Relaxed structures from a DFT study of an uncharged 180° domain wall in a CuInP2S6-type monolayer of CuBiP2S6; started between two rows of mobile ions

They can include metastable forms, forms that only their symmetry keeps from distorting, and reference structures, such as a clean host or a free molecule. Many lattices were held, and may come from another functional.

A free-standing sheet (4 Bi, 4 Cu, 8 P and 24 S atoms), relaxed in r2SCAN+rVV10:
40
Lattice="5.4127 -3.125 0 21.6509 12.5002 0 0 0 18" pbc="T T F"
S 14.708 8.404 6.937
S 18.015 8.414 7.031
S 21.838 8.249 7.093
S 25.436 8.464 7.089
S 23.386 11.44 7.106
S 5.558 -1.189 7.182
S 15.811 5.061 7.404
S 12.512 5.587 7.422
Cu 19.962 9.393 7.439
S 10.596 1.869 7.453
S 3.689 2.102 7.542
S 9.182 5.035 7.503
S 7.111 2.207 7.58
P 16.29 9.393 7.641
Cu 3.674 -0.109 7.671
P 0.091 -0.034 7.775
P 16.114 3.157 7.968
P 5.403 3.104 8.113
Bi 18.064 6.158 8.708
Bi 12.565 3.184 8.882
Bi 23.539 9.348 9.118
Bi 7.126 -0.027 9.292
P 16.225 9.357 9.887
P 21.741 12.408 10.032
P 16.164 3.186 10.225
Cu 14.307 6.252 10.329
P 10.815 0.053 10.359
S 20.007 7.262 10.42
S 16.214 7.371 10.458
S 17.972 10.111 10.547
S 21.42 10.469 10.497
S 3.995 -1.996 10.578
S 1.89 0.598 10.596
Cu 8.979 3.234 10.561
S 17.843 4.219 10.818
S 12.463 1.161 10.907
S 14.453 4.098 10.894
S 10.85 4.385 10.911
S 9.104 1.058 10.969
S 5.337 1.315 11.063

A free-standing sheet (4 Bi, 4 Cu, 8 P and 24 S atoms), relaxed in r2SCAN+rVV10:
40
Lattice="5.4127 -3.125 0 21.6509 12.5002 0 0 0 18" pbc="T T F"
S 5.187 -1.199 7.275
S 1.781 -0.768 7.275
S 10.6 1.926 7.275
S 3.857 1.966 7.275
S 7.194 2.357 7.275
S 9.27 5.091 7.275
S 16.012 5.051 7.275
S 12.607 5.482 7.275
S 14.683 8.216 7.275
S 21.425 8.176 7.275
S 18.019 8.607 7.275
S 20.096 11.342 7.275
P 0 0 7.827
P 5.413 3.125 7.827
P 10.825 6.25 7.827
P 16.238 9.375 7.827
Bi 7.217 0 8.722
Bi 12.63 3.125 8.722
Bi 18.042 6.25 8.722
Bi 23.455 9.375 8.722
P 0 0 10.082
P 5.413 3.125 10.082
P 10.825 6.25 10.082
P 16.238 9.375 10.082
Cu 3.608 0 10.355
Cu 9.021 3.125 10.355
Cu 14.434 6.25 10.355
Cu 19.847 9.375 10.355
S 7.074 -2.107 10.725
S 9.113 0.93 10.725
S 12.487 1.018 10.725
S 5.464 1.177 10.725
S 14.526 4.055 10.725
S 17.899 4.143 10.725
S 10.877 4.302 10.725
S 19.939 7.18 10.725
S 23.312 7.268 10.725
S 16.289 7.427 10.725
S 25.351 10.305 10.725
S 21.702 10.552 10.725

A free-standing sheet (4 Bi, 4 Cu, 8 P and 24 S atoms), relaxed in PBEsol:
40
Lattice="5.3719 -3.1015 0 21.4876 12.4059 0 0 0 18" pbc="T T F"
S 14.606 8.331 6.892
S 17.925 8.307 7.017
S 25.246 8.389 7.021
S 23.253 11.311 7.025
S 5.562 -1.171 7.111
S 21.727 8.196 7.056
Cu 19.849 9.313 7.4
S 10.491 1.875 7.491
S 15.569 5.061 7.492
S 12.43 5.647 7.527
Cu 3.674 -0.135 7.637
S 3.642 2.068 7.565
S 7.084 2.189 7.645
S 9.097 4.941 7.615
P 16.197 9.307 7.61
P 0.125 -0.048 7.701
P 15.945 3.16 8.044
P 5.351 3.081 8.148
Bi 17.93 6.059 8.691
Bi 12.445 3.194 8.936
Bi 23.403 9.274 9.064
Bi 7.026 -0.052 9.309
P 16.108 9.276 9.852
P 21.623 12.287 9.956
P 16.011 3.186 10.299
P 10.705 0.072 10.39
Cu 14.162 6.216 10.363
S 19.841 7.23 10.355
S 16.086 7.289 10.435
S 21.218 10.349 10.385
S 4.047 -1.919 10.473
S 1.97 0.506 10.508
S 17.866 10.023 10.509
Cu 8.885 3.237 10.601
S 12.35 1.203 10.944
S 17.692 4.232 10.89
S 8.975 1.068 10.983
S 14.284 4.083 10.975
S 10.758 4.348 10.979
S 5.284 1.308 11.108

A free-standing sheet (4 Bi, 4 Cu, 8 P and 24 S atoms), relaxed in PBEsol:
40
Lattice="5.3719 -3.1015 0 21.4876 12.4059 0 0 0 18" pbc="T T F"
S 5.092 -1.17 7.285
S 1.813 -0.724 7.285
S 3.839 1.893 7.285
S 10.464 1.932 7.285
S 7.185 2.378 7.285
S 9.211 4.995 7.285
S 15.836 5.033 7.285
S 12.557 5.479 7.285
S 14.582 8.096 7.285
S 21.208 8.135 7.285
S 17.929 8.581 7.285
S 19.954 11.198 7.285
P 0 0 7.815
P 5.372 3.101 7.815
P 10.744 6.203 7.815
P 16.116 9.304 7.815
Bi 7.163 0 8.699
Bi 12.534 3.101 8.699
Bi 17.906 6.203 8.699
Bi 23.278 9.304 8.699
P 0 0 10.067
P 5.372 3.101 10.067
P 10.744 6.203 10.067
P 16.116 9.304 10.067
Cu 3.581 0 10.349
Cu 8.953 3.101 10.349
Cu 14.325 6.203 10.349
Cu 19.697 9.304 10.349
S 7.032 -2.064 10.715
S 9.015 0.918 10.715
S 12.404 1.038 10.715
S 5.441 1.145 10.715
S 14.387 4.02 10.715
S 17.776 4.139 10.715
S 10.813 4.247 10.715
S 19.759 7.121 10.715
S 23.147 7.241 10.715
S 16.185 7.348 10.715
S 25.131 10.223 10.715
S 21.557 10.449 10.715

A free-standing sheet (4 Bi, 4 Cu, 8 P and 24 S atoms), relaxed in LDA:
40
Lattice="5.312 -3.0669 0 21.248 12.2675 0 0 0 18" pbc="T T F"
S 14.459 8.205 6.898
S 23.032 11.155 6.936
S 5.532 -1.155 7.034
S 21.525 8.089 7.036
S 17.768 8.172 7.043
S 19.662 11.345 6.954
Cu 19.666 9.198 7.38
S 10.359 1.884 7.53
P 0.157 -0.06 7.61
Cu 3.654 -0.141 7.577
S 3.596 2.043 7.564
S 15.282 5.04 7.61
S 12.28 5.685 7.634
P 16.045 9.177 7.606
S 7.03 2.177 7.695
S 8.982 4.839 7.746
P 15.714 3.152 8.143
P 10.599 -0.012 8.165
Bi 17.729 5.936 8.7
Bi 12.281 3.196 8.993
Bi 23.187 9.167 9.007
Bi 6.9 -0.08 9.3
P 15.938 9.173 9.835
P 21.433 12.118 9.856
S 19.618 7.177 10.305
S 20.948 10.198 10.254
S 4.096 -1.857 10.366
P 10.549 0.083 10.394
S 2.036 0.42 10.39
P 15.805 3.172 10.39
Cu 13.986 6.161 10.423
S 15.907 7.203 10.436
S 17.7 9.913 10.47
Cu 8.756 3.229 10.62
S 8.817 1.072 10.958
S 12.179 1.218 10.964
S 17.482 4.213 10.966
S 10.618 4.299 11.046
S 5.188 1.29 11.102
S 14.081 4.056 11.064

A free-standing sheet (4 Bi, 4 Cu, 8 P and 24 S atoms), relaxed in LDA:
40
Lattice="5.312 -3.0669 0 21.248 12.2675 0 0 0 18" pbc="T T F"
S 4.984 -1.145 7.303
S 1.829 -0.677 7.303
S 3.812 1.822 7.303
S 10.296 1.922 7.303
S 7.141 2.39 7.303
S 9.124 4.888 7.303
S 15.608 4.989 7.303
S 12.453 5.457 7.303
S 14.436 7.955 7.303
S 20.92 8.056 7.303
S 17.765 8.524 7.303
S 19.748 11.022 7.303
P 0 0 7.813
P 5.312 3.067 7.813
P 10.624 6.134 7.813
P 15.936 9.201 7.813
Bi 7.083 0 8.672
Bi 12.395 3.067 8.672
Bi 17.707 6.134 8.672
Bi 23.019 9.201 8.672
P 0 0 10.056
P 5.312 3.067 10.056
P 10.624 6.134 10.056
P 15.936 9.201 10.056
Cu 3.541 0 10.35
Cu 8.853 3.067 10.35
Cu 14.165 6.134 10.35
Cu 19.477 9.201 10.35
S 6.96 -2.021 10.697
S 8.894 0.904 10.697
S 12.272 1.046 10.697
S 5.394 1.117 10.697
S 14.206 3.971 10.697
S 17.584 4.113 10.697
S 10.706 4.184 10.697
S 19.518 7.037 10.697
S 22.896 7.18 10.697
S 16.018 7.251 10.697
S 24.83 10.104 10.697
S 21.33 10.318 10.697
